[ωB97X-D3(BJ)] gaseous SnMe2I⁺, singlet, cation of: iododimethyltin: zero-point energy correction = 1.997 eV
[ωB97X-D3(BJ)] gaseous AlH2(PH3)⁻, singlet, anion of: dihydrido(phosphine)aluminium: zero-point energy correction = 1.007 eV, min. harmonic vib. freq. = 98 1/cm, highest ν_harm = 2460 1/cm
[ωB97X-D3(BJ)] gaseous BCl(OH2), name: aquachloroboron: zero-point energy correction = 0.689 eV, min. harmonic vib. freq. = 52 1/cm, highest ν_harm = 3919 1/cm
[ωB97X-D3(BJ)] gaseous SiHMe3⁺, doublet, cation of: trimethylsilane: zero-point energy correction = 3.153 eV
[ωB97X-D3(BJ)] gaseous Zr(OiPr)4⁻, doublet, anion of: tetraisopropoxozirconium (remark: the ion is at best metastable): zero-point energy correction = 10.626 eV
[ωB97X-D3(BJ)] gaseous SnCl2(NH2), name: amidodichlorotin: zero-point energy correction = 0.745 eV, min. harmonic vib. freq. = 98 1/cm, highest ν_harm = 3639 1/cm
[ωB97X-D3(BJ)] gaseous Zn(acac)2⁻, doublet, anion of: bis(acetylacetonato)zinc: zero-point energy correction = 6.060 eV
[ωB97X-D3(BJ)] gaseous AlMe(nBu)⁻, singlet, anion of: butyl(methyl)aluminium: zero-point energy correction = 4.214 eV
[ωB97X-D3(BJ)] gaseous GaHEt2⁻, doublet, anion of: diethylhydridogallium (remark: the ion is at best metastable): zero-point energy correction = 3.647 eV
[ωB97X-D3(BJ)] gaseous BF3⁻, doublet, anion of: boron trifluoride (remark: the ion is at best metastable): zero-point energy correction = 0.266 eV
[ωB97X-D3(BJ)] gaseous n-C3F7OCF=CF2⁺, doublet, cation of: perfluoro(propyl vinyl ether): zero-point energy correction = 1.765 eV
[ωB97X-D3(BJ)] gaseous AlMe2, name: dimethylaluminium: zero-point energy correction = 1.908 eV
[ωB97X-D3(BJ)] gaseous SbHF⁻, singlet, anion of: fluorohydridoantimony: zero-point energy correction = 0.185 eV
[ωB97X-D3(BJ)] gaseous Si(OMe)2(OtBu), name: (tert-butoxo)dimethoxosilicon: zero-point energy correction = 5.798 eV
[ωB97X-D3(BJ)] gaseous GaBr3(NHMe2)⁺, doublet, cation of: tribromo(dimethylamine)gallium: zero-point energy correction = 2.712 eV
[ωB97X-D3(BJ)] gaseous Se(OH)(OMe), name: hydroxo(methoxo)selenium: zero-point energy correction = 1.547 eV, min. harmonic vib. freq. = 115 1/cm, highest ν_harm = 3842 1/cm